Mg4P6N12Te [I-43m] by DFT-r2SCAN -> averaged LO-phonon energy E_LO 91 meV
GaAl2N3 [Cm] by DFT-r2SCAN -> averaged LO-phonon energy E_LO 105 meV